[HSE06 on r2SCAN geometries] amorphous InGaZnO4, Ga atom (bonded to 4 O at 1.83 to 1.93 Å) (the higher in coupling of 2 such), defect-free, quenched sample 3 (remark: such values missed their lab check; a learned potential made the glass): quadrupole coupling C_Q of ⁷¹Ga = 17.0 MHz